Simulation summary

## Zn2PCl in Pna21, no. 33, Li_Zn
the study of a defect (r2SCAN, against HSE06's band edges) results
formation energy of the dopant with the Fermi level at midgap: 1.33 eV

## In6WO12 in R-3, no. 148, Zn_In
the study of a defect (r2SCAN, against HSE06's band edges) results
formation energy of the dopant with the Fermi level at midgap: 1.35 eV

## Sr4Bi2O9 in P21/c, no. 14, Na_Sr
the study of a defect (r2SCAN, against HSE06's band edges) results
formation energy of the dopant with the Fermi level at midgap: 1.88 eV

## ZnGe2I6 in Cm, Ga on Ge's site
the study of a defect (r2SCAN, against HSE06's band edges) results
formation energy of the dopant with the Fermi level at midgap: 0.68 eV

## CsBeNbSe4 in I-4, Li on Be's site
the study of a defect (r2SCAN, against HSE06's band edges) results
formation energy of the dopant with the Fermi level at midgap: 0.40 eV

## CuZn2AlTe4 in I-42m, Li on Zn's site
the study of a defect (r2SCAN+rVV10, against HSE06's band edges) results
formation energy of the dopant with the Fermi level at midgap: -0.27 eV

## Pr3VO7 in P63, no. 173, Ca_Pr
the study of a defect (r2SCAN, against HSE06's band edges, with one trapped carrier's self-interaction removed) results
formation energy of the dopant with the Fermi level at midgap: 0.50 eV

## CsSbS2 in C2/c, no. 15, Sn_Sb
the study of a defect (r2SCAN+rVV10, against HSE06's band edges, with one trapped carrier's self-interaction removed) results
formation energy of the dopant with the Fermi level at midgap: 0.61 eV